Crystal	Space group	Theory	Elastic constant C$_{24}$ [GPa]	Elastic constant C$_{25}$ [GPa]	Elastic constant C$_{26}$ [GPa]	Elastic constant C$_{34}$ [GPa]	Elastic constant C$_{35}$ [GPa]	Elastic constant C$_{36}$ [GPa]
BiMnO(AsO4)	P-1	r2SCAN+U	7.5	4.1	-30.1	-0.1	13.1	12.1